crystal & case & functional & theoretical energy band gap [eV] \\
\hline
cubic Li$_2$S & at a pressure of 10 GPa & HSE06@PBE & 4.17 \\